compound & system & theory & remark & result \\
\hline
InN(000$\bar{1}$):H & reaction In(CH3)3(g) + H* → In(CH3)2* + CH4(g) (exchange with a surface group; the molecule's C atom bonds to the surface group's H atom, and the rest of the molecule stays on the surface) at a surface N atom, H on 3 of every 4 surface atoms, 1.30 nm² slab cell & HSE06-D3(BJ)//r2SCAN+rVV10 & not checked against measurements; includes a rearrangement after desorption & product desorption energy -0.19 eV \\
Nb$_{2}$O$_{5}$ (amorphous) & one N2 molecule, at one cell's bottleneck, in a ring of 6 Nb and 6 O atoms, centred 2.14 Å from the nearest atom of the undisturbed glass, closest contact N to O 2.55 Å, at the transition state & r2SCAN+rVV10 & a learned potential made the glass; bonds of the glass change & net Bader charge on the molecule -0.03 e; guest molecule bond length 1.114 Å; maximum atomic displacement of the glass 0.76 Å; ΔE$_{strain}$ of the amorphous host 0.28 eV \\